{"formula": "orthorhombic SrBi₂Ta₂O₉(100) covered by CsCl-type NdHg(100)", "xc": "r²SCAN+rVV10 with HSE06 band edges", "remark": "this method failed a lab check: a barrier's change between two metals on one substrate; 4f levels left out", "barrier height ΦBn [eV]": 0.657, "barrier height ΦBp [eV]": 3.08}